formula	space group	system	theory	remark	result
NiTe	R-3m, No. 166	r²SCAN geometry	LAK + Boltzmann transport with a constant mean free path	the same calculation in r2SCAN missed its lab check; without dispersion, so weakly bound layers or chains may lie too far apart	apparent carrier density from the size of the mean Hall coefficient at 295 K 3.10 ×10²² cm⁻³; Hall mobility at 295 K per nm of mean free path 1.72 cm²/(V s)
Ca<sub>2</sub>SnGe<sub>2</sub>	P4/mbm, No. 127	r²SCAN geometry	r2SCAN + Boltzmann transport with a constant mean free path	this method missed its lab check; the bands' parts of the mean Hall coefficient nearly cancel, so unequal scattering could change even its sign	apparent carrier density from the size of the mean Hall coefficient at 295 K 3.33 ×10²² cm⁻³; Hall mobility at 295 K per nm of mean free path 0.955 cm²/(V s)
Sr<sub>4</sub>In<sub>2</sub>N	I4<sub>1</sub>/amd, No. 141	r²SCAN geometry	PBEsol + Boltzmann transport with a constant mean free path	the same calculation in r2SCAN missed its lab check; so anisotropic that a polycrystal's value can lie far from the mean	apparent carrier density from the size of the mean Hall coefficient at 295 K 0.368 ×10²² cm⁻³; Hall mobility at 295 K per nm of mean free path 4.29 cm²/(V s)
KAu4Sn6	Fddd	r2SCAN structure, axes a < b < c	HSE06 + Boltzmann transport with a constant mean free path	the same calculation in r2SCAN missed its lab check; so anisotropic that a polycrystal's value can lie far from the mean	apparent carrier density from the size of the mean Hall coefficient at 295 K 0.749 ×10²² cm⁻³; Hall mobility at 295 K per nm of mean free path 3.20 cm²/(V s)
C15 Al2Sc	Fd-3m	r2SCAN structure	HSE06 + Boltzmann transport with a constant mean free path	the same calculation in r2SCAN missed its lab check	apparent carrier density from the size of the mean Hall coefficient at 295 K 2.08 ×10²² cm⁻³; Hall mobility at 295 K per nm of mean free path 2.15 cm²/(V s)
Zr<sub>6</sub>CuBi<sub>2</sub>	P-62m, No. 189	r²SCAN geometry	PBEsol + Boltzmann transport with a constant mean free path	the same calculation in r2SCAN missed its lab check; so anisotropic that a polycrystal's value can lie far from the mean	apparent carrier density from the size of the mean Hall coefficient at 295 K 0.748 ×10²² cm⁻³; Hall mobility at 295 K per nm of mean free path 4.40 cm²/(V s)
Lu<sub>5</sub>Sn<sub>3</sub>	P6<sub>3</sub>/mcm, No. 193	r²SCAN geometry	LAK + Boltzmann transport with a constant mean free path	the same calculation in r2SCAN missed its lab check; may not be converged	apparent carrier density from the size of the mean Hall coefficient at 295 K 0.771 ×10²² cm⁻³; Hall mobility at 295 K per nm of mean free path 2.15 cm²/(V s)
Ni3Sn-type La3Al	P63/mmc	r2SCAN structure	PBEsol + Boltzmann transport with a constant mean free path	the same calculation in r2SCAN missed its lab check	apparent carrier density from the size of the mean Hall coefficient at 295 K 4.22 ×10²² cm⁻³; Hall mobility at 295 K per nm of mean free path 0.992 cm²/(V s)
TaNiTe2	Pmna	r2SCAN structure, axes c < b < a	LAK + Boltzmann transport with a constant mean free path	the same calculation in r2SCAN missed its lab check; without dispersion, so weakly bound layers or chains may lie too far apart; so anisotropic that a polycrystal's value can lie far from the mean	apparent carrier density from the size of the mean Hall coefficient at 295 K 1.24 ×10²² cm⁻³; Hall mobility at 295 K per nm of mean free path 1.32 cm²/(V s)
Nb<sub>5</sub>Ga<sub>3</sub>	I4/mcm, No. 140	r²SCAN geometry	LAK + Boltzmann transport with a constant mean free path	the same calculation in r2SCAN missed its lab check; may not be converged; so anisotropic that a polycrystal's value can lie far from the mean	apparent carrier density from the size of the mean Hall coefficient at 295 K 3.06 ×10²² cm⁻³; Hall mobility at 295 K per nm of mean free path 0.923 cm²/(V s)
shandite-type Ni<sub>3</sub>Sn<sub>2</sub>S<sub>2</sub>	-	r²SCAN geometry	HSE06 + Boltzmann transport with a constant mean free path	the same calculation in r2SCAN missed its lab check	apparent carrier density from the size of the mean Hall coefficient at 295 K 3.19 ×10²² cm⁻³; Hall mobility at 295 K per nm of mean free path 1.19 cm²/(V s)
La<sub>3</sub>Ni<sub>3</sub>Zn	Cmcm, No. 63	structure optimized with r2SCAN, axes chosen so that c > b > a	HSE06 + Boltzmann transport with a constant mean free path	the same calculation in r2SCAN missed its lab check	apparent carrier density from the size of the mean Hall coefficient at 295 K 2.80 ×10²² cm⁻³; Hall mobility at 295 K per nm of mean free path 1.10 cm²/(V s)
YAlGe	Cmcm, No. 63	crystal structure from r2SCAN, cell edges a, c, b in order of increasing length	PBEsol + Boltzmann transport with a constant mean free path	the same calculation in r2SCAN missed its lab check; so anisotropic that a polycrystal's value can lie far from the mean	apparent carrier density from the size of the mean Hall coefficient at 295 K 1.59 ×10²² cm⁻³; Hall mobility at 295 K per nm of mean free path 1.89 cm²/(V s)
ZrIr<sub>3</sub>B<sub>4</sub>	P6<sub>3</sub>/m, No. 176	r²SCAN geometry	r2SCAN + Boltzmann transport with a constant mean free path	this method missed its lab check; so anisotropic that a polycrystal's value can lie far from the mean	apparent carrier density from the size of the mean Hall coefficient at 295 K 2.50 ×10²² cm⁻³; Hall mobility at 295 K per nm of mean free path 1.31 cm²/(V s)
KRh<sub>2</sub>P<sub>2</sub>	I4/mmm, No. 139	r²SCAN geometry	r2SCAN + Boltzmann transport with a constant mean free path	this method missed its lab check; so anisotropic that a polycrystal's value can lie far from the mean	apparent carrier density from the size of the mean Hall coefficient at 295 K 1.10 ×10²² cm⁻³; Hall mobility at 295 K per nm of mean free path 2.34 cm²/(V s)
YPdTl	P-62m, No. 189	r²SCAN geometry	HSE06 + Boltzmann transport with a constant mean free path	the same calculation in r2SCAN missed its lab check; so anisotropic that a polycrystal's value can lie far from the mean	apparent carrier density from the size of the mean Hall coefficient at 295 K 2.11 ×10²² cm⁻³; Hall mobility at 295 K per nm of mean free path 1.49 cm²/(V s)
YCd3	Fm-3m	r2SCAN structure	r2SCAN with spin–orbit coupling + Boltzmann transport with a constant mean free path	the same calculation in r2SCAN missed its lab check	apparent carrier density from the size of the mean Hall coefficient at 295 K 1.45 ×10²² cm⁻³; Hall mobility at 295 K per nm of mean free path 2.77 cm²/(V s)
rutile PtO<sub>2</sub>	P4<sub>2</sub>/mnm, No. 136	r²SCAN geometry	LAK + Boltzmann transport with a constant mean free path	the same calculation in r2SCAN missed its lab check; it has a gap, or nearly one, in some functional, so may be no metal; the lattice has imaginary phonons at 295 K in one or more functionals	apparent carrier density from the size of the mean Hall coefficient at 295 K 0.226 ×10²² cm⁻³; Hall mobility at 295 K per nm of mean free path 4.34 cm²/(V s)
monoclinic TaS<sub>3</sub>	-	r2SCAN-optimized geometry with lattice parameters b < a < c	HSE06 + Boltzmann transport with a constant mean free path	the same calculation in r2SCAN missed its lab check; without dispersion, so weakly bound layers or chains may lie too far apart; so anisotropic that a polycrystal's value can lie far from the mean; numerically unsure, as it hardly conducts in one direction	apparent carrier density from the size of the mean Hall coefficient at 295 K 0.217 ×10²² cm⁻³
Al<sub>2</sub>NiSc	Cmcm, No. 63	crystal structure from r2SCAN, cell edges a, c, b in order of increasing length	LAK + Boltzmann transport with a constant mean free path	the same calculation in r2SCAN missed its lab check; so anisotropic that a polycrystal's value can lie far from the mean	apparent carrier density from the size of the mean Hall coefficient at 295 K 2.81 ×10²² cm⁻³; Hall mobility at 295 K per nm of mean free path 1.40 cm²/(V s)
TiOsSi	Ima2, No. 46	at the r2SCAN equilibrium geometry, lattice constants ordered c < a < b	r2SCAN + Boltzmann transport with a constant mean free path	this method missed its lab check; the bands' parts of the mean Hall coefficient nearly cancel, so unequal scattering could change even its sign; so anisotropic that a polycrystal's value can lie far from the mean	apparent carrier density from the size of the mean Hall coefficient at 295 K 5.01 ×10²² cm⁻³; Hall mobility at 295 K per nm of mean free path 0.331 cm²/(V s)
B2 LiTl	-	r²SCAN geometry	PBEsol + Boltzmann transport with a constant mean free path	the same calculation in r2SCAN missed its lab check	apparent carrier density from the size of the mean Hall coefficient at 295 K 44.9 ×10²² cm⁻³; Hall mobility at 295 K per nm of mean free path 0.162 cm²/(V s)
CaPt<sub>2</sub>	P6<sub>3</sub>/mmc, No. 194	r²SCAN geometry	r2SCAN + Boltzmann transport with a constant mean free path	this method missed its lab check	apparent carrier density from the size of the mean Hall coefficient at 295 K 1.42 ×10²² cm⁻³; Hall mobility at 295 K per nm of mean free path 2.08 cm²/(V s)
4H-Ag	P6<sub>3</sub>/mmc, No. 194	r²SCAN geometry	LAK + Boltzmann transport with a constant mean free path	the same calculation in r2SCAN missed its lab check	apparent carrier density from the size of the mean Hall coefficient at 295 K 8.34 ×10²² cm⁻³; Hall mobility at 295 K per nm of mean free path 0.871 cm²/(V s)
SrHg<sub>2</sub>	P6/mmm, No. 191	r²SCAN geometry	r2SCAN + Boltzmann transport with a constant mean free path	this method missed its lab check; the lattice has imaginary phonons at 295 K in one or more functionals	apparent carrier density from the size of the mean Hall coefficient at 295 K 2.81 ×10²² cm⁻³; Hall mobility at 295 K per nm of mean free path 1.32 cm²/(V s)
LuPb<sub>3</sub>	Pm-3m, No. 221	r²SCAN geometry	r2SCAN with spin–orbit coupling + Boltzmann transport with a constant mean free path	the same calculation in r2SCAN missed its lab check	apparent carrier density from the size of the mean Hall coefficient at 295 K 0.683 ×10²² cm⁻³; Hall mobility at 295 K per nm of mean free path 6.49 cm²/(V s)
alpha-Rh<sub>2</sub>As	-	r²SCAN geometry	LAK + Boltzmann transport with a constant mean free path	the same calculation in r2SCAN missed its lab check	apparent carrier density from the size of the mean Hall coefficient at 295 K 2.26 ×10²² cm⁻³; Hall mobility at 295 K per nm of mean free path 2.67 cm²/(V s)
Pd<sub>5</sub>HgAs	P4/mmm, No. 123	r²SCAN geometry	PBEsol + Boltzmann transport with a constant mean free path	the same calculation in r2SCAN missed its lab check	apparent carrier density from the size of the mean Hall coefficient at 295 K 4.54 ×10²² cm⁻³; Hall mobility at 295 K per nm of mean free path 1.01 cm²/(V s)
half-Heusler MgCuSb	F-43m	r2SCAN structure	PBEsol + Boltzmann transport with a constant mean free path	the same calculation in r2SCAN missed its lab check	apparent carrier density from the size of the mean Hall coefficient at 295 K 3.18 ×10²² cm⁻³; Hall mobility at 295 K per nm of mean free path 0.497 cm²/(V s)
fluorite-type LuH<sub>2</sub>	Fm-3m, No. 225	r²SCAN geometry	HSE06 + Boltzmann transport with a constant mean free path	the same calculation in r2SCAN missed its lab check	apparent carrier density from the size of the mean Hall coefficient at 295 K 48.0 ×10²² cm⁻³; Hall mobility at 295 K per nm of mean free path 0.0936 cm²/(V s)
CaNiGa<sub>2</sub>	Cmcm, No. 63	crystal structure from r2SCAN, cell edges a, c, b in order of increasing length	HSE06 + Boltzmann transport with a constant mean free path	the same calculation in r2SCAN missed its lab check	apparent carrier density from the size of the mean Hall coefficient at 295 K 13.0 ×10²² cm⁻³; Hall mobility at 295 K per nm of mean free path 0.377 cm²/(V s)
cubic Laves phase Al<sub>2</sub>La	Fd-3m, No. 227	r²SCAN geometry	r2SCAN with spin–orbit coupling + Boltzmann transport with a constant mean free path	the same calculation in r2SCAN missed its lab check	apparent carrier density from the size of the mean Hall coefficient at 295 K 1.68 ×10²² cm⁻³; Hall mobility at 295 K per nm of mean free path 2.24 cm²/(V s)